First-principles data

r2SCAN+U gives ZnNiVO₄ (space group No. 20) a ⟨q_Bader⟩(Zn) of 1.35 e, a ⟨q_Bader⟩(Ni) of 1.32 e, a ⟨q_Bader⟩(V) of 2.22 e and a ⟨q_Bader⟩(O) of -1.22 e.